First-principles data

monoclinic GaAlInB2N5 (space group No. 8) / DSH / calculated VBM–CBM gap 3.65 eV
rock-salt SnTe (space group Fm-3m), -0.75% uniaxial strain along [001] / DFT (LDA) (remark: doubtful; without LO-TO splitting) / highest Γ-point phonon frequency 39 cm⁻¹ [experiment: unstrained SnTe (rock salt, Fm-3m): zone-centre TO phonon 3.2 meV (4 K)]